| formula | symmetry | method | result |
|---|---|---|---|
| orthorhombic TiTeSe2O8 | Ibca | GLLB-SC | theoretical excess of the least direct gap over the band gap in GLLB-SC 0.02 eV |
| orthorhombic MnRuSn(101) | Pnma | DFT-r2SCAN | work function 4.3 eV |